First-principles data

Task: estimate the revPBE result for TaSbO₅ (Cmcm, #63).
Answer: atomic volume 14.3 Å³/atom

Q: What does DFT-PBEsol give for ScPb₂BiO₆ (Fm3̄m, #225)?
A: The atomic volume is 14.1 Å³/atom.